Calculated properties

compound; space group; case; functional; remark; result
reaction Mo((CH3)3CN)2Cl2* → Mo((CH3)3CN)Cl2* + (CH3)3CN* on Mo(110) precovered with 2.3 (CH3)3CN per nm²; -; surface cell area 1.75 nm²; rev-vdW-DF2; "this method missed its lab check on clean surfaces' barriers; it may split as it lands; the barrier may be too high, as the path starts above the reactants' lowest state"; activation barrier from the adsorbed reactant 1.53 eV
dissociation of adsorbed CH3CH2OH into adsorbed CH3CHOH and H on Ru(0001) with 1.9 preadsorbed Cp ligands per nm²; -; surface cell area 1.59 nm²; harmonic transition-state theory on rev-vdW-DF2; "this method missed its lab check on clean surfaces' barriers; any barrier to entering the layer is left out"; log10 of the reaction probability per collision from the gas (300 °C, if the layer doesn't block it) -3.6
amorphous In-Ga-Zn-O (In:Ga:Zn = 10:1:1); -; "O atom (bonded to 3 In; 3.83 Å from the defect) at interstitial H (charge -1; as a hydroxyl; nearest metals Ga at 2.7 Å, Zn at 2.7 Å, In at 2.8 Å, In at 3.0 Å and In at 3.2 Å)"; DFT-r2SCAN; "not checked against measurements; a learned potential made the glass; it may ionize in a larger cell; metals trap two of the electrons, and in HSE06 such forms are almost never as stable as charge +1; includes a lasting rearrangement of the glass; without the cell's charged background, about 0.2 eV higher per unit of positive charge; with the core hole its sign may differ"; "initial-state O 1s binding-energy shift (relative to its element's mean in the defect-free film) -0.34 eV; initial-state O 1s binding-energy shift (relative to the same atom without the defect) 0.07 eV"
ordered Ga0.75Al0.25P; No. 215; point defect Ta_i, ordered alloy; r2SCAN with HSE06 band edges; "a lower state may be missing; spin-orbit coupling matters here, and is left out; less sure for a partly filled d or f shell; a charge may not be stable; an unsure finite-size correction"; "transition level above valence band (+4/+2) 0.01 eV; transition level below conduction band (+4/+2) 2.28 eV"
oxygen interstitial near the heterointerface of an amorphous Al2O3 film on amorphous InGaZnO4; -; 1.5 Å into the amorphous InGaZnO4 from interface 2, bonded to 1 In + 2 O at charge +2, bonded to 1 Al + 1 Ga + 1 In + 1 Zn at charge -2; DFT-r2SCAN; "one site in one model; shallow levels aren't counted; includes a wider rearrangement of the stack; its depth differs with its charge"; "stable charge with the Fermi level at the VBM of amorphous InGaZnO4 1 e; stable charge with the Fermi level at the CBM of amorphous InGaZnO4 -2 e"
Cl substituting for Al at the coincidence interface of RuAl(110) with O-terminated α-quartz SiO2(0001); -; one solute atom per 1.26 nm², matched at 10:6 surface cells, rotated by 0°, SiO2 strained by 1.1% and -1%; RPBE; "the same calculation in r2SCAN missed its lab check; an idealized interface, with no sites tried inside the SiO2; the partner has distorted; the host has moments that may be an artifact; the interface was relaxed in a higher electronic state; a lower, rearranged form isn't counted; the conductor would break within itself first; the fracture surfaces are metastable; the bare oxygen-rich face may have a lower form"; Rice-Wang change in the work of separation per solute atom (negative if embrittling) (solute on the RuAl fracture surface) -1.65 eV
hydroxylated monoclinic HfO2(001), with 7.6 bridging OH per nm²; -; "reaction O-H* + O-InMe2* → (O)2InMe* + CH4 (later ligand exchange; following O-H* + InMe3 → O-InMe2* + CH4; the grafted In is bonded to two O of the surface), 1.06 nm² supercell"; HSE06-D3(BJ)//r2SCAN+rVV10; r2SCAN+rVV10 missed its lab check on barriers; "activation barrier 1.20 eV; reverse barrier (from the adsorbed products) 1.45 eV"
amorphous InZnO_x (In/Zn = 5/1); -; O atom (bonded to 2 In and 1 Zn at 1.98 to 2.15 Å), defect-free, melt-quenched sample 3; HSE06 on r2SCAN geometries; "such values missed their lab check; a learned potential made the glass"; quadrupole coupling C_Q of ¹⁷O 2.99 MHz
bixbyite In2O3; -; Sn_In–Zn_In center, charge +1, spin 1/2, on the In site with 6 O at a mean 2.19 Å and the In site with 6 O at a mean 2.19 Å, about C1 symmetry, nucleus: Zn with 4 O at 2.01 to 2.15 Å, part of the defect, 2.63 Å from the atom with the most spin; DFT-HSE06; "a lower, rearranged state exists; the isotropic part lacks core polarization"; "principal ⁶⁷Zn hyperfine value (smallest in size) -16.3 MHz; principal ⁶⁷Zn hyperfine value (middle in size) -19.7 MHz; principal ⁶⁷Zn hyperfine value (largest in size) -20.4 MHz"
hydroxylated α-cristobalite SiO2(101) (single silanols, 4.9 OH/nm²); -; "N atom (in C4H13N2OSi; bonded to 2 C and Si; one of 2 alike) of the adsorbed product of the step O-SiH(NMe2)2* + H2O2 → O-Si(NMe2)2(OH)* + H2O (earlier: SiH(NMe2)3 binds at O-H and loses NMe2 as HNMe2), coverage 0.61 × 10¹⁴ cm⁻²"; HSE06 ΔSCF on r2SCAN+rVV10 geometries; "its lab check passed, but had no case like this; the product may have lower forms"; core-level N 1s binding energy (from the vacuum level of the adsorbate-free surface, calibrated to one measured line) 404.33 eV
ordered Hf0.5Zr0.5O2; No. 7; Al_Zr–C_O center, polar orthorhombic phase, Hf and Zr in alternate (001) planes, charge 0, spin 1/2, on the O site with 1 Hf and 2 Zr at a mean 2.11 Å, about C1 symmetry, nucleus: C with 1 O at 1.48 Å, 1 Al at 1.94 Å and 1 Hf at 2.31 Å, part of the defect and with the most spin; DFT-HSE06; -; "isotropic ¹³C hyperfine coupling a 83.4 MHz; axial ¹³C hyperfine coupling b (A∥ = a + 2b) 67.9 MHz; net spin on the atom (in its Voronoi cell) 0.756 electrons; net s spin on the atom (in its PAW sphere) 0.024 electrons; net p spin on the atom (in its PAW sphere) 0.365 electrons"
sphalerite ZnSe; -; point defect Sn_Zn, spin-polarized, total moment 1 μB at charge state +1 and 0 μB at charge state 0; HISS; such barriers missed their lab check, and real ones can be far lower; "Marcus capture barrier (electron capture at charge +1) 0.23 eV; classical capture barrier from the configuration-coordinate curves (hole capture at charge 0) 1.29 eV; Marcus capture barrier (hole capture at charge 0) 0.88 eV"
BSG (Si30B8O72, B:Si = 4:15); -; reaction Si-O + NH3 → Si-NH2 + H-O of one molecule with one Si-O bond, single representative site in the absence of the molecule, bond length 1.61 Å, bond angle 153° at O, nearest neighbors 4 O for the attacked Si and 2 Si for the leaving O; r2SCAN+rVV10; the glass is a bond-switching model; "Bader charge of the attacked Si 3.28 e; Bader charge of the leaving O -1.63 e"
one Pb atom on a substrate-free InSe single layer with an isolated Se vacancy in the uppermost Se plane; -; -; HSE06+rVV10 on r2SCAN+rVV10 geometries; "not checked against measurements; assumes that the spin changes freely"; "barrier to pass through the sheet from where it lands (from above) 1.60 eV; barrier to pass through the sheet from where it lands (from below) 1.11 eV"
Co; No. 194; decohesion at a (0001) layer of tantalum atoms substituting for cobalt, 1 Ta per 4 primitive in-plane unit cells (planar density 4.78 × 10¹⁴ cm⁻²), electrically neutral cell, fracture plane between layers initially 1.98 Å apart; DFT-PBEsol; not checked against measurements; relaxed work of separation (both faces together) 5.03 J/m²
Cu(Me-amd) adsorbed on Al-terminated θ-CuAl2(001) precovered with 2.2 Me-amd per nm²; -; 1.83 nm² cell, Me-amd: N,N'-dimethylacetamidinate; rev-vdW-DF2; "this method missed its lab check on clean surfaces; the surface itself rearranges; it may split as it lands; an adsorbed state may be short-lived; the layer has a lower arrangement that the search missed; the clean surface's cell may differ in width"; change in adsorption energy from the clean surface (positive if weaker) 0.21 eV